Calculations on LiCdN (P21/c) with DFT (PBEsol) yield a mean bond length between the Cd site and its 3 nearest neighbours of 2.233 Å.